Calculated properties

formula & symmetry & theory & volume [Å³/atom] \\
\hline
Cs3Co2Cl8 & R-3m & r²SCAN+U+rVV10 & 31.5 \\